Calculated properties

A surface Ru atom (bonded to 9 Ru, and to Cl of the adsorbate; level with the adsorbate-free surface's top heavy atom; one of 6 alike) beside intact adsorbed ZrCl4 on bare Ru(0001) (coverage 0.99 per nm²) was studied in RPBE ΔSCF on r2SCAN+rVV10 geometries (remark: its lab check passed, but had no case like this), where its Ru 3d5/2 core-electron binding energy (CEBE) from E_F on a scale anchored to one measured line equals 279.69 eV and its ΔBE(Ru 3d5/2) vs. the substrate peak equals -0.31 eV.
A surface Ru atom (bonded to H, 6 Al and 4 Ru, and to C of the adsorbate; 0.1 Å above the adsorbate-free surface's top heavy atom; one of 2 alike) beside intact adsorbed MgCp2 on bare RuAl (110) substrate (adsorbed at an areal density of 1.00/nm²) was studied in PBEsol ΔSCF on r2SCAN+rVV10 geometries (remark: its lab check passed, but had no case like this; partly dissociated, with a bond stretched by over 18%; its calibration, in a metal, may not carry over; at best metastable, as a reacted form is lower), where its Ru 3d5/2 core-electron binding energy (CEBE) from E_F on a scale anchored to one measured line equals 278.71 eV.